According to r2SCAN with hybrid band edges, GaN with a Ga0.8Mg0.2O1.4 overlayer (remark: a learned potential made the glass; this method failed a lab check: barrier for electrons) has an electron barrier of 0.49 eV.